Crystal & Symmetry & Theory & Magnetic moment per atom [Bohr magnetons per atom] & lab value \\
\hline
Ni$_3$Ga & Pm$\bar{3}$m & MS2 & 0.26 & Ni3Ga (Pm-3m): saturation moment per atom 0.122 μB (doped with 1 at.% Fe; printed per Fe atom, magnetization) \\
H12CrAs4Cl2I & C2/m & LAK & 0.15 & - \\